DFT results

Q: What does r²SCAN50 give for YLa3S6 (No. 156) (-1.5% equibiaxial strain in (11-20))?
A: The calculated band gap Eg is 5.44 eV.

Task: estimate the GGA-PBEsol result for PtV3Hf2 (No. 166) (remark: without LO-TO splitting).
Answer: highest optical phonon frequency at Γ 334 cm^-1